| crystal | symmetry | functional | offset of the lowest direct gap above the band gap computed with DD-r²SCANH [eV] |
|---|---|---|---|
| monoclinic CaBiO2Br | P2_1/m | DD-r2SCANH with spin-orbit coupling | 0.08 |
| monoclinic Tl4BS3Br | Cm | DD-r2SCANH with spin-orbit coupling | 0.16 |
| orthorhombic La3NS3 | Pnma | DD-r2SCANH with spin-orbit coupling | 0.04 |
| triclinic SrTeO3 | P1 | DD-r2SCANH with spin-orbit coupling | 0.07 |